At the DFT-PBEsol level, monoclinic Pt$_2$Cu in C2/c, #15 shows an electron-phonon coupling constant λ of 0.398 and an electrons' mean free path at 300 K of 5.110 nm. At the WC level, tetragonal AgGaSiSe$_4$ in I-4, #82 shows a computed smallest direct gap of 1.577 eV. According to r²SCAN+rVV10, rhombohedral NbSe$_2$H in R3m, #160 has a hole mass (harmonic mean over directions) of 1.076 m_e. According to PET-MAD-S 1.6 (machine-learned potential), InAl3P4 in P3m1 has a volume of 21.8 Å³/atom. At the hybrid DFT (HSE06) level, trigonal MgHg$_2$Zn$_3$Se$_6$ in P3m1, #156 shows a computed smallest direct gap of 1.141 eV and a hole mass (harmonic mean over directions) of 0.327 m_e. At the hybrid DFT (HSE06) level, orthorhombic V$_5$Ga in Cmmm, #65 shows a lowest optical phonon at the zone centre (negative if imaginary) of 141.8 cm⁻¹. According to hybrid DFT (HSE06), tetragonal germanium ditelluride (GeTe$_2$) in P4$_1$2$_1$2, #92 has a computed smallest direct gap of 1.754 eV. At the hybrid DFT (HSE06) level, orthorhombic calcium indate (CaIn$_2$O$_4$) in Cmcm, #63 (+0.5% (100) biaxial strain) shows a volume of 12.7 Å³/atom.